First-principles data

1. Ge3Si2Sn3 (R3m), V_Si⁰ defect (site 2 of 2), relative to the pure elements, supercell of 32 atoms: r2SCAN-L (remark: doubtful: it includes the strain energy of another functional's geometry) defect formation enthalpy ΔHf 0.79 eV
2. TaNbRu4Co2 (Pmm2), neutral Co-on-Ta antisite, 32-atom cell, from the pure elements: r2SCAN+rVV10 defect formation enthalpy ΔHf 1.38 eV
3. Nb2WAlC2 (niobium tungsten aluminum carbide) (P63mc), W_Al⁰ defect, relative to the pure elements, supercell of 48 atoms: OFR2 (remark: doubtful: it includes the strain energy of another functional's geometry) defect formation enthalpy ΔHf 1.84 eV
4. Pb6S2SeTe3 (C2/m), neutral S vacancy, 36-atom cell, from the pure elements: r2SCAN meta-GGA defect formation enthalpy ΔHf 2.51 eV
5. HfMo2CrN4 (hafnium molybdenum chromium nitride) (Pm), Cr_Hf⁰ defect (site 2 of 2), relative to the pure elements, supercell of 32 atoms: r2SCAN meta-GGA defect formation enthalpy ΔHf 1.24 eV
6. HfZr5N3 (hafnium zirconium nitride) (Cmmm), V_Zr⁰ defect (site 3 of 4), relative to the pure elements, supercell of 36 atoms: r2SCAN meta-GGA defect formation enthalpy ΔHf 4.09 eV
7. Au-Cu-In-Sn compound AuCuIn2Sn4 (P3m1), V_Sn⁰ defect (next to 3 Au and 3 Cu), relative to the pure elements, supercell of 32 atoms: optB86b-vdW (remark: doubtful: it includes the strain energy of another functional's geometry) defect formation enthalpy ΔHf 1.38 eV
8. IrGe2 (iridium germanide) (C2/m), V_Ge⁰ defect (4-fold site), 36-atom supercell, Ge-rich conditions: HSE06 hybrid DFT (remark: doubtful: it includes the strain energy of another functional's geometry) defect formation enthalpy ΔHf 2.23 eV
9. Sc-Hf-Co compound Sc3HfCo4 (Pmmm), Sc_Hf⁰ defect, relative to the pure elements, supercell of 32 atoms: WC (remark: doubtful: it includes the strain energy of another functional's geometry) defect formation enthalpy ΔHf 0.25 eV
10. TaNbW2Co12 (Pmm2), neutral W vacancy (site 2 of 2), 32-atom cell, from the pure elements: r2SCAN+rVV10 defect formation enthalpy ΔHf 3.25 eV
11. Al5As4Sb (Imm2), V_As⁰ defect (site 1 of 2), relative to the pure elements, supercell of 30 atoms: DFT (PBEsol) (remark: doubtful: it includes the strain energy of another functional's geometry) defect formation enthalpy ΔHf 3.48 eV
12. Mg-Pt-Ga compound Mg2Pt9Ga (P4/mmm), V_Pt⁰ defect (site 2 of 4), relative to the pure elements, supercell of 24 atoms: r2SCAN meta-GGA defect formation enthalpy ΔHf 1.44 eV
13. Al3BN2P2 (P3m1), V_P⁰ defect (3-fold site), relative to the pure elements, supercell of 32 atoms: DFT (PBEsol) defect formation enthalpy ΔHf 4.09 eV
14. Hf2TiTe6 (hafnium titanium telluride) (R-3), Te_Ti⁰ defect, relative to the pure elements, supercell of 36 atoms: r2SCAN+D3(BJ) defect formation enthalpy ΔHf 3.19 eV
15. Sn4BiTe5 (R-3m), neutral Te vacancy (site 1 of 3), 30-atom cell, from the pure elements: r2SCAN meta-GGA defect formation enthalpy ΔHf 1.12 eV
16. Pt-Cu compound Pt2Cu3 (C2/m), V_Cu⁰ defect (site 1 of 2), 30-atom supercell, Pt-rich conditions: r2SCAN meta-GGA defect formation enthalpy ΔHf 1.07 eV